{"compound": "FeCu2Zn", "space_group": "P4mm", "method": "DFT (r2SCAN)", "CIELAB lightness L*": 78, "CIELAB a* (+ red, − green)": 5, "yellowness (b*)": 5, "C*_ab": 7}
{"compound": "Mn2WO5", "space_group": "C2/c", "method": "r2SCAN+U", "number of 3d electrons per manganese atom in filled states": 5.2, "Mn 3d-band center vs. VBM (occupied states) [eV]": -2.42, "number of 5d electrons per tungsten atom in filled states": 3.0, "W 5d-band center vs. VBM (occupied states) [eV]": -5.56, "number of 2p electrons per oxygen atom in filled states": 5.0, "O 2p-band center vs. VBM (occupied states) [eV]": -3.89}
{"compound": "Rh3PdSb2", "space_group": "Pmc2_1", "method": "DFT (r2SCAN)", "formation energy [eV/atom]": -0.41}
{"compound": "Ba4EuPd3O12", "space_group": "C2/m", "system": "151Eu Mössbauer parameters", "method": "DFT (r2SCAN)", "isomer shift (IS) at the Eu site relative to EuF3 [mm/s]": 5.7}